Q: What does r²SCAN give for cubic cobalt gallium boride (Co20Ga3B6) in #225?
A: The average volume per atom is 9.7 Å³ per atom.

Task: estimate the r²SCAN result for neutral V_Pt in orthorhombic intermetallic Ca3Pt2Zn in #62.
Answer: change in net spin moment caused by a single vacancy 0.00 μ_B